Within DFT-PBEsol, Hf₂ZrPd₄Si₄ [Immm, orthorhombic] is found to have a bulk modulus of 183 GPa.
The neutral point defect Y_Mg (site 1 of 2) in Mg₂Y₃ [P4/mmm, tetragonal] (40 atoms per supercell) was studied in DFT-PBEsol, where its density of states within about 0.4 eV of the Fermi level equals 1.239 states/eV per atom.
The point defect Hf_Mo in Mo₂C [P-31m, trigonal] (1-in-18 replacement) was studied in hybrid DFT (HSE06) (remark: doubtful), where its substitution energy equals -1.4 eV.
Within HSE12, the Pd₃Au₃Cu₂(100) surface [Immm, orthorhombic] (thickness t = 3.9 Å) is found to have a work function of 4.9 eV.